Simulation summary

GLLB-SC predicts that TlHBr$_{2}$ [I4/mcm] ([110], [001] shear strain component = +4.5%) has a hole eff. mass (directional harmonic avg.) of 0.714 m_e.